pristine RuAl (110) facet, surface Ru atom (bonded to H, 6 Al and 4 Ru; level with the adsorbate-free surface's top heavy atom; one of 2 alike) beside reacted Ru(EtCp)2 (split into C14H17Ru (on Al and Ru) and H (on Ru)), coverage 1.00 per nm² / PBEsol ΔSCF on r2SCAN+rVV10 geometries (remark: its lab check passed, but had no case like this; other products may be lower) / Ru 3d5/2 binding energy shift relative to the substrate peak: -0.07 eV